First-principles data

When gaseous BaCl (name: barium monochloride) is calculated with ωB97X-D3(BJ), the zero-point energy is 0.019 eV and the harmonic wavenumber is 308 cm-1.
We ran GGA-PBEsol on an O vacancy in a stack of amorphous Al$_2$O$_3$ sandwiched between TaN(001) electrodes (at interface 1, 1.9 Å away from the last atomic plane of the electrode, bonded to 2×Al and 1×Ta, 8.0×10¹³ cm⁻²) (remark: one site in one model; includes a wider rearrangement of the stack; not checked against measurements) and found that its formation energy at the electrode's Fermi level (against O2 molecules) is 5.35 eV and its energy to move this site's O to the nearer interface (negative if favourable) is 0.24 eV.
We ran LAK + Landauer transport on the (102) twin boundary of NiSi with the MnP structure (remark: the same calculation in r2SCAN missed its lab check on pure metals' clean boundaries) and found that its specific resistance is 1.09 fΩ m², its mean electron reflection probability is 38.8 % and its Landauer conductance per area is 0.3558 ×10¹⁵ S/m².
We ran ωB97X-D3(BJ) on gaseous BHBr2⁻ (doublet, anion of: dibromoborane) and found that its harmonic wavenumber (mode 1 of 6 in ascending order) is 144 cm-1, its harmonic wavenumber (mode 2 of 6 in ascending order) is 489 cm-1, its harmonic wavenumber (mode 3 of 6 in ascending order) is 560 cm-1, its harmonic wavenumber (mode 4 of 6 in ascending order) is 692 cm-1, its harmonic wavenumber (mode 5 of 6 in ascending order) is 955 cm-1 and its harmonic wavenumber (mode 6 of 6 in ascending order) is 2565 cm-1.
When wurtzite-structure Al$_{0.75}$Sc$_{0.25}$N with 6.25% cation-site occupancy by germanium and 2.08% charge-compensating metal-site vacancies (stress-free, one Al$_{32}$Sc$_{12}$Ge$_3$N$_{48}$ SQS, most favourable unconstrained ferroelectric reversal path identified in a cell of 48 f.u.) is calculated with GGA-PBEsol (remark: not checked against measurements), the switching barrier is 66.9 meV per formula unit.
When a Pbcn HfO$_2$ (100) slab in vacuum (6 cation layers) (hkl in the 4.9 × 5.7 × 5.2 Å cell setting, 1 HF/30 Å² adsorbed on each face) is calculated with r²SCAN+rVV10 (remark: not checked against measurements), the surface stress along the cell's 5.20 Å edge (positive if tensile) is -2.47 N/m, the surface stress perpendicular to the cell's 5.20 Å edge (positive if tensile) is -0.30 N/m and the magnitude of the shear surface stress along the cell's 5.20 Å edge is 0.15 N/m.
When the formation of PtH(SiH3)Cl2(CO)2 from PtCl2(CO)2 and SiH4 by gas-phase oxidative addition is calculated with transition-state theory with Eckart tunneling on PBE0-D3(BJ)//ωB97X-D3(BJ) (remark: the same calculation in ωB97M-V missed its lab check on rates; may be far slower at low pressure), the log10 of the rate constant in cm³ molecule⁻¹ s⁻¹ (100 °C, high-pressure limit) is -24.9, the log10 of the rate constant in cm³ molecule⁻¹ s⁻¹ (200 °C, high-pressure limit) is -22.2, the log10 of the rate constant in cm³ molecule⁻¹ s⁻¹ (300 °C, high-pressure limit) is -20.5 and the log10 of the rate constant in cm³ molecule⁻¹ s⁻¹ (400 °C, high-pressure limit) is -19.3.
We ran r²SCAN-D4//PBE0-D3(BJ) on the gas-phase reaction Y(OtBu)3 + H2O → Y(OH)(OtBu)2 + tBuOH (remark: not checked against measurements) and found that its reaction enthalpy at 298 K is 7.2 kJ/mol.
We ran r²SCAN+rVV10 on one Xe atom in hydrogenated amorphous silicon carbon nitride (SiCN:H) with 39 at.% H (model composition Si$_{36}$N$_{22}$C$_{28}$H$_{54}$) (TS geometry at one supercell's bottleneck, centred 2.03 Å from the nearest atom of the empty host, with a closest Xe–H contact of 2.32 Å) (remark: the glass is a bond-switching model) and found that its harmonic wavenumber of the guest with the glass held still (highest mode) is 130 cm-1 and its harmonic wavenumber of the guest with the glass held still (2nd highest mode) is 90 cm-1.
When an In atom (in C2H6In; bonded to 2 C, and to 3 Rh of the surface) of the adsorbed product of the step InMe3 → InMe2* + Me* on clean Rh(111) surface (surface coverage 1.01 nm⁻²) is calculated with r²SCAN on r²SCAN+rVV10 geometries (remark: the product may have lower forms), the Bader charge of In (ground state) is 0.97 e, the Bader charge of In (with the core hole, counting its charge) is 1.11 e and the adsorbate's gain of Bader electrons with the core hole (which overstates the charge transfer) is 0.84.
We ran HSE on the point defect Al$_{\mathrm{N}}$ in wurtzite AlN in P6$_3$mc, no. 186 (charge -1, spin 1/2, about Cs symmetry, nucleus: Al with 3 N at 1.89 to 1.90 Å and 1 Al at 2.25 Å, 2.25 Å from the atom with the most spin) and found that its quadrupole coupling eQVzz/h of ²⁷Al is -7.35 MHz, its field-gradient asymmetry η is 0.05, its net spin on the atom (in its Voronoi cell) is 0.013 electrons, its net s spin on the atom (in its PAW sphere) is -0.003 electrons, its net p spin on the atom (in its PAW sphere) is -0.004 electrons and its net d spin on the atom (in its PAW sphere) is 0.003 electrons.
We ran r²SCAN+rVV10 on the band of the bend of SiH bonded to Ge and two Si (2 modes per cell) at the reacting site after the step Si2H6(g) → Si2H5* + H* (at the two atoms of one dimer (bare Si and bare Ge)) on clean Si(001)-2×1 (2.4 nm² cell) (remark: not checked against measurements; this method's intensities are noisy on Si and Ge, and weak ones by twofold or more; the product may have lower forms) and found that its infrared intensity (per cell, field normal to the surface) is 0.0 km/mol.
When Au on Si's site in β-Si3N4 in P63/m (charge -3, Au relaxed off the site, no free-carrier scattering, 1e20 defects/cm³, averaged over directions) is calculated with HSE06 (partly with r²SCAN force constants) + T-matrix and Boltzmann transport (remark: the same calculation in r2SCAN missed its lab check on dopants that give free carriers; the defect's scattering is probably a little low; this method makes the pure crystal's conductivity far too high), the lattice thermal conductivity at 300 K (with only the defect's force-constant change) is 68.2 W/(m K).
When a free-standing (001) slab, 0.4 nm thick, of Mo$_2$N in I4$_1$/amd, no. 141 (6 atomic layers, 300 K, current along the less conductive in-plane <100> axis) is calculated with PBEsol + non-self-consistent spin-orbit coupling on rescaled r²SCAN geometries (remark: not checked against measurements), the ballistic conductance per width is 1.95 G₀/nm, the ballistic conductance per cross-sectional area is 0.385 ×10¹⁵ S/m², the ratio to the bulk's ballistic conductance per area is 0.409 and the ratio to the bulk's conductivity (at the same constant relaxation time) is 0.242.
When aqueous Si–N bond cleavage in Si(NH$_2$)$_2$F-NHSiH$_3$ (Si3N4 cluster model) by H2O with the assistance of H$_2$SO$_4$ (extra explicit H2O: 3, etchant: 1 mol/L, preassociated, mechanism: associative) is calculated with ωB97M-V/C-PCM//B3LYP-D4 (remark: this method missed its lab check; the change with temperature is unreliable; probably overstates the barrier, as another protonated group would leave first; ωB97M-V's Si-N barriers are far below those from measured etch rates), the log10 of the Eyring rate per bond in s⁻¹ (80 °C, 1 mol/L of preassociated etchant) is -0.8 and the log10 of the Eyring rate per bond in s⁻¹ (160 °C, 1 mol/L of preassociated etchant) is 1.7.
We ran LDA on r²SCAN+rVV10 geometries on a w-Al$_{0.67}$Sc$_{0.33}$N(0001) capacitor (Al(111) electrodes, shorted, V = 0) (8 cation planes thick, ordered alloy with zigzag chains of the rarer cation, fcc Al strained to fit the film, abrupt single-domain model, with 1/3 N removed and 1/3 O added for each outermost cation at its top interface, polarized toward the top interface) (remark: not checked against measurements; an electrode reconstructed; an electrode reconstructed in the reference capacitor; includes any change in the interface's reconstruction) and found that its energy change from the stoichiometric interface (relative to N2 and O2 at 0 K, uncorrected) is -2.55 eV per N replaced.
When the gas-phase ion-pair formation e⁻ + SiCl2(NMe3) → SiCl2⁻ + NMe3⁺ + e⁻ is calculated with r²SCAN-D4//ωB97X-D3(BJ) (remark: not checked against measurements), the thermochemical threshold energy at 0 K is 7.30 eV.
We ran LDA + Landauer transport on the C11b MoSi2(110) / 11.3 Cl atoms per nm² / C11b MoSi2(110) junction (listed from the bottom up, close-packed rows parallel) (remark: the same calculation in r2SCAN missed its lab check on sharp joins of pure metals; an idealized interface; sensitive to the cell, as the crystal has few channels) and found that its specific resistance of one spin channel alone (spin up) is 176 fΩ m² and its specific resistance of one spin channel alone (spin down) is 126 fΩ m².
We ran r²SCAN ΔSCF on HSE06 geometries on an N atom (bonded to 1 H at 1.02 Å and 2 Si at 1.69 to 1.80 Å; 5.2 Å into the amorphous Si3N4 from the interface at the metal face (0001) of Al0.25Ga0.75N) in a stack of Si3N4 on the polar faces of Al0.25Ga0.75N (remark: atoms' shifts narrowly missed their lab check; one small model of the interface; includes this model's interface dipole) and found that its core-level N 1s binding-energy shift (relative to the mean line inside the Al0.25Ga0.75N) is 0.31 eV.
We ran optB88-vdW//rev-vdW-DF2 on CH$_3$C(O)CHC(CH$_2$)O* + O* -> CH$_2$C(O)CHC(CH$_2$)O* + OH* on Ru (10$\bar{1}$5) (remark: not checked against measurements) and found that its reaction energy (each species adsorbed separately) is -0.23 eV.
We ran r²SCAN ΔSCF on an O atom (neighbours Ga at 1.79 Å (which has 3 O), In at 2.11 Å (5 O), In at 2.29 Å (5 O); 2.33 Å from the defect) at an O vacancy holding one H (charge +1; as H on metal; the missing O was bonded to 2 In, 1 Ga and 1 Zn; nearest metals Ga at 1.6 Å, Zn at 2.0 Å, In at 2.2 Å, In at 2.6 Å and Zn at 3.3 Å) in amorphous InGaZnO4 (cooled at 3 K/ps) (remark: not checked against measurements; a learned potential made the glass; without the cell's charged background, about 0.2 eV higher per unit of positive charge) and found that its core-level O 1s binding-energy shift (relative to its element's mean in the defect-free film) is -0.05 eV.
We ran RPBE + defect scattering theory on the point defect O$_{\mathrm{i}}$ in Mo$_3$Si in Pm$\bar{3}$n, no. 223 (remark: not checked against measurements) and found that its residual resistivity in the dilute limit is 14.1 μΩ cm per at.%.
When polar orthorhombic (Pca21) ZrO2 with Ba on 6.25% of the cation sites and compensating vacancies on 3.12% of the O sites (stress-free, one quasi-random Zr30Ba2O62 cell) is calculated with HSE (remark: not checked against measurements), the Hill bulk modulus is 170 GPa and the Hill shear modulus is 88 GPa.
We ran r²SCAN+rVV10 on antipolar Pbca Hf$_{0.5}$Zr$_{0.5}$O$_2$ co-doped with 12.5% Al and 6.25% Ge on the cation sublattice and charge-compensated by 3.12% vacancies on the O sublattice (zero stress, one Hf$_{13}$Zr$_{13}$Al$_4$Ge$_2$O$_{62}$ special quasirandom structure (SQS)) (remark: not checked against measurements) and found that its shortest edge of the pseudocubic cell is 4.978 Å, its middle edge of the pseudocubic cell is 5.034 Å and its longest edge of the pseudocubic cell is 5.152 Å.